Simulation summary

Formula	Space group	Functional	Single-crystal elastic constant C44 [GPa]	Maximum zone-centre phonon frequency ω<sub>max</sub> of the modelled cell [cm⁻¹]	VRH Poisson's ratio	Aggregate compressional wave velocity V<sub>P</sub> [km/s]	Transverse elastic wave velocity in the polycrystal [km/s]	Debye temperature from elastic constants [K]
Sr<sub>4</sub>Ir<sub>2</sub>O<sub>9</sub>	P-3m1, trigonal	MACE-MPA-0 (machine-learned potential)	56.04	768.6	0.286	4.816	2.638	355.0